DFT results

[r2SCAN+rVV10] BiScSnO5 (space group C2/c, #15): magnetic moment per atom = 0.00 μB per atom
[DFT (r2SCAN)] TaMoMn2 (space group Fm-3m): magnetic moment per atom = 0.00 μB per atom
[DFT (r2SCAN)] ZrSn2O6 (space group P-31m): magnetic moment per atom = 0.00 μB per atom
[DFT (r2SCAN)] iron(III) tantalate (space group Cm, #8): magnetic moment per atom = 0.00 μB per atom
[DFT-PBEsol] BaOsO3 (space group Pm-3m): magnetic moment per atom = 0.15 μB per atom
[DFT (r2SCAN)] Y2Si3 (space group Pnma): magnetic moment per atom = 0.00 μB per atom
[r2SCAN+rVV10] Li3Ba2SrBi3 (space group P63/mcm, #193): magnetic moment per atom = 0.00 μB per atom
[DFT (r2SCAN)] Ac2Fe2GeSi3 (space group Amm2, #38): magnetic moment per atom = 0.00 μB per atom
[r2SCAN+rVV10] Li(CF4)2(PF6) (space group P-1, #2): magnetic moment per atom = 0.00 μB per atom
[DFT (r2SCAN)] Ba3O2(O2) (space group P21/c, #14): magnetic moment per atom = 0.00 μB per atom
[DFT (r2SCAN)] NbCoPd4 (space group Amm2, #38): magnetic moment per atom = 0.00 μB per atom
[DFT (r2SCAN)] Cd2Sb2O7 (space group P3121): magnetic moment per atom = 0.00 μB per atom